Task: estimate the r2SCAN result for an interstitial Tl in p-OSG (SiCOH), CH3/Si = 2/3 (charge +1, mean over cells) (remark: not checked against measurements; the glass is a bond-switching model; a saddle is unconfirmed).
Answer: barrier to migrate 10 Å from its lowest site 0.45 eV

Q: What does PBEsol on r2SCAN geometries give for an extra rhodium atom in CH2-bridged organosilicate glass (SiCOH) with a CH2 bridge fraction of 0.25 (charge 0, mean over cells) (remark: not checked against measurements; the glass is a bond-switching model)?
A: The barrier to migrate 10 Å from its lowest site is 1.26 eV.

Task: estimate the HSE06 on r2SCAN geometries result for tin interstitial in amorphous ZrO2 (charge +4, mean over cells) (remark: not checked against measurements; a learned potential made the glass; a saddle is unconfirmed; a lower path may be missing).
Answer: barrier to migrate 10 Å from its lowest site 4.75 eV

Q: What does PBEsol on r2SCAN geometries give for titanium interstitial in amorphous HfAl2O5 (charge 0, mean over cells) (remark: not checked against measurements; a learned potential made the glass; a lower path may be missing; charge or spin leaves the guest in some cells)?
A: The barrier to migrate 10 Å from its lowest site is 2.97 eV.

Q: What does DD-PBE0 on r2SCAN geometries give for an extra Ti atom in porous organosilicate glass (SiCOH) with two methyl groups to three Si (charge +1, mean over cells) (remark: not checked against measurements; the glass is a bond-switching model; a lower path may be missing; an electronic state is unsure)?
A: The barrier to migrate 10 Å from its lowest site is 1.71 eV.

Task: estimate the DD-PBE0 on r2SCAN geometries result for an extra Mo atom in amorphous Y2O3 (charge +3, mean over cells) (remark: not checked against measurements; a learned potential made the glass; a lower path may be missing; the glass settles at the lowest site, which raises the barrier).
Answer: barrier to migrate 10 Å from its lowest site 4.64 eV

Q: What does PBEsol on r2SCAN geometries give for rhodium interstitial in amorphous Ta2O5 (charge 0, mean over cells) (remark: not checked against measurements; a learned potential made the glass)?
A: The barrier to migrate 10 Å from its lowest site is 1.23 eV.

Task: estimate the HSE06 on r2SCAN geometries result for indium interstitial in amorphous LaAlO3 (charge +3, mean over cells) (remark: not checked against measurements; a learned potential made the glass; a lower path may be missing).
Answer: barrier to migrate 10 Å from its lowest site 3.38 eV